Computed values

When Ga2Se3 (monolayer, structure type α-In2Se3) (under +1% biaxial strain, homogeneous polarization switching with fixed lattice constants) is calculated with LDA (remark: not checked against measurements), the switching barrier is 80.83 meV per 5-atom cell.
When Ga2S3 (monolayer, structure type α-In2Se3) (uniform polarization reversal at fixed lattice) is calculated with r2SCAN (remark: not checked against measurements), the switching barrier is 75.21 meV per 5-atom cell.